Simulation summary

We ran HSE on a sheet of HfSSe and found that its electron affinity is 4.83 eV.

We ran GGA-PBEsol on SiGe in I-4m2, No. 119 (-2.4% biaxial strain parallel to (001), zero out-of-plane strain) and found that its calculated smallest direct gap is 0.483 eV.

We ran MACE-MPA-0 (machine-learned potential) on RuBiO3 in R3c, No. 161 (uniaxially strained by -4.5% along [0001]) and found that its volume is 12.5 Å³ per atom.

When Hf2NbN2 in R3m is calculated with SevenNet-0 (machine-learned potential), the volume is 13.5 Å³ per atom.